Calculated properties

crystal  functional  remark  result
surface reaction Ta(NH3)I5(ads) → Ta(NH2)(HI)I4(ads) on N-terminated ε-TaN(10-11)  harmonic transition-state theory on RPBE//rev-vdW-DF2  the path may rise further; only an estimate, as no saddle converged; further bonds break past the saddle  log10 of the rate constant of the forward reaction in s⁻¹ at 200 °C 1.2; log10 of the rate constant of the forward reaction in s⁻¹ at 300 °C 3.5; log10 of the rate constant of the forward reaction in s⁻¹ at 400 °C 5.2
the reaction Mo(N(CH3)2)3(NH3)* → Mo(HN(CH3)2)(N(CH3)2)2(NH2)* on Mo/N-terminated β-Mo2N(001)  harmonic transition-state theory on RPBE//rev-vdW-DF2  only an estimate, as no saddle converged; further bonds break past the saddle  log10 of the rate constant of the forward reaction in s⁻¹ at 200 °C 1.9; log10 of the rate constant of the forward reaction in s⁻¹ at 300 °C 3.9; log10 of the rate constant of the forward reaction in s⁻¹ at 400 °C 5.2; decadic logarithm of the backward rate coefficient in s⁻¹ at 300 °C -2.3